Computed values

HSE06 predicts that O vacancy with 2 added H atoms near the amorphous Al2O3/amorphous InGaZnO4 interface (z = 0.4 Å into amorphous Al2O3, with z = 0 at interface 2) (remark: one site in one model; includes a wider rearrangement of the stack; an unsure charge correction; a lower structure may be missing; the passivant doesn't stay bonded at the defect; not checked against measurements) has a binding energy (positive if bound) relative to 2 separate atoms of interstitial H 5.2 Å into the amorphous Al2O3, Fermi level at the VBM of amorphous InGaZnO4 of 0.06 eV, a binding energy relative to 2 separated H interstitials 5.2 Å deep in amorphous Al2O3 (positive for binding), with the Fermi level at the a-InGaZnO4 midgap of 0.06 eV and an interstitial-H binding energy (positive if bound) relative to 2 separate H_i 5.2 Å into amorphous Al2O3, Fermi energy at the a-InGaZnO4 CBM of 0.06 eV.